Calculated properties

Q: What does DFT-r2SCAN give for HfZr2In (space group P4/mmm) (remark: doubtful)?
A: The avg. Fermi velocity vF is 2.998 10⁵ m/s.

In the lab, unstrained CdS (phase not stated) shows an electron mass of 0.21 m_e (weighted average over directions).
Q: What does LDA (VWN) give for zinc blende CdS (sheared by +0.75% between the [110] and [001] axes)?
A: The electron effective mass is 0.09 m0.

Q: What does PET-MAD-S 1.6+D3(BJ) (machine-learned potential) give for Ge1 Sb1 Se1 (space group C2/m)?
A: The bulk modulus B is 23 GPa.

Task: estimate the HSE06+D3 result for C4 Cl3 Co1 O4 Pb1 (space group R3).
Answer: theoretical energy gap 3.50 eV

Task: estimate the PBEsol+DMFT result for Cu1 Mn1 O2 (space group P-1) (uniaxially strained by +2% along [100]).
Answer: max. long-lived d moment (PM state) 3.921 μ_B and maximum equal-time d-shell moment 3.995 μ_B

Q: What does DFT-PBEsol give for Gd2 Ni1 Zn3 (space group Pmm2)?
A: The mean density of states in a window of roughly ±0.2 eV centred on EF is 0.801 states/eV per atom, the electron spin polarization in an energy window around EF is 1.11 % and the maximum spin magnetic moment on a single atom is 6.843 μ_B.

Task: estimate the DFT-PBEsol result for CaPtAl2 (space group Cmcm) (on the lattice of BaPtAl2).
Answer: average nearest-neighbor distance 2.745 angstrom and ⟨dNN⟩ (Ca site, 15-fold coordination) 3.624 angstrom

Task: estimate the DFT-HSE06 result for B19 TiPd (space group Pmma) (-1% uniaxial strain along [001]).
Answer: mean density of states in a window of roughly ±0.2 eV centred on EF 0.797 states/eV per atom, avg. Fermi velocity vF 3.848 10⁵ m/s, total energy per atom referenced to zero strain 0.989 meV per atom and uniaxial stress (+ tensile, − compressive) -1.853 GPa

Task: estimate the DFT-r2SCAN result for Li1 O4 Tc1 (space group Cmcm).
Answer: median optical transition energy E_med 6.713 eV

Task: estimate the rVV10 result for C10H8I2N2Pt (space group C2/c) (remark: doubtful).
Answer: hole effective mass (harmonic mean over directions) 2.758 m0

Task: estimate the DFT-PBEsol result for SrZnF4 (space group Cmcm).
Answer: electron effective mass 0.51 m0

Q: What does rVV10 give for C2H2N4O12 (space group P2_1/c) (+2.4% (010) biaxial strain, out-of-plane dimension fixed)?
A: The theoretical smallest valence-to-conduction band gap at the same k-point is 3.776 eV.